Crystal; Space group; System; Functional; Remark; Result
CuGaHg2Se4; #82; -; HSEsol; -; "computed widest gap near the Fermi level 0.352 eV; computed gap between filled and empty levels 0.352 eV"
BFeY (100) surface; #129; t_film = 12.3 Å; r²SCAN; doubtful; magnetic moment 0.27 μB/atom